Computed values

Calculations on MgVO3 [Cmcm] (-3% uniaxial strain along [001], other dimensions held) with PET-OMat-S+D3(BJ) (machine-learned potential) yield a lowest optical phonon at the zone centre (negative if imaginary) of 57.20 cm⁻¹.
Calculations on TiPdAl5 [P4/mmm] with SevenNet-0 (machine-learned potential) (remark: without LO-TO splitting) yield a highest zone-center phonon frequency of 289 cm⁻¹.
With PBEsol, we obtain for BaSrZn4O6 [C2/m] a volume of 12.7 Å³ per atom.
Calculations on cubic InPdPtY [F-43m, #216] with LAK (remark: doubtful: it includes the strain energy of another functional's geometry) yield a formation energy of -0.92 eV per atom.
With r2SCAN+D3(BJ)-ATM, we obtain for rhombohedral BiSb3S2Te4 [R3m, #160] a theoretical band gap of 0.67 eV.
Calculations on rhombohedral Hg3CdS3Se [R3m, #160] with PET-OMAD-S (machine-learned potential) yield a bulk modulus of 56 GPa.
With HSE12s, we obtain for orthorhombic Pt3NbTa [Cmcm, #63] (remark: doubtful) a density of states within about 0.2 eV of the Fermi level of 0.460 states/eV per atom.
With r²SCAN, we obtain for cubic SrBaFr2F6 [Fm-3m, #225] (+1% biaxial strain in the (111) plane) an energy relative to the unstrained cell of 0.701 meV/atom and a mean in-plane stress, positive in tension of 0.475 GPa.